Q: What does HSE06 ΔSCF on r2SCAN+rVV10 geometries give for a Sn atom (in C8H25N4Sn; bonded to 4 N, and to 2 O of the surface) of reacted Sn(NMe2)4 (turned into C8H25N4Sn (with H from the slab, on Hf and O)) on hydroxylated monoclinic HfO2(-111), with 2.3 terminal OH, 2.3 bridging OH and 2.3 H2O per nm² (coverage 0.76 per nm²) (remark: its lab check passed, but had no case like this; its calibration, in a metal, may not carry over; other products may be lower)?
A: The BE(Sn 3d5/2) relative to E_vac of the surface prior to adsorption (single-line experimental calibration) is 491.42 eV.